DFT results

Formula & System & Functional & Remark & Initial-state oxygen 1s core-electron binding energy minus its mean value in the film without defects [eV] & Initial-state oxygen 1s core-electron binding energy minus that of the same atom without the defect [eV] \\
\hline
amorphous InGaZnO4 of low density (4.75 g/cm³) & O atom (bonded to 1 In and 2 Ga; 3.30 Å from the defect) at interstitial H (charge -1; as a hydroxyl; nearest metals Ga at 2.5 Å, Zn at 2.5 Å, Ga at 2.9 Å, Zn at 2.9 Å and Zn at 3.2 Å) & r2SCAN meta-GGA & not checked against measurements; a learned potential made the glass; metals trap two of the electrons, and in HSE06 such forms are almost never as stable as charge +1; includes a lasting rearrangement of the glass; without the cell's charged background, about 0.2 eV higher per unit of positive charge; with the core hole its sign may differ & 0.47 & 0.10 \\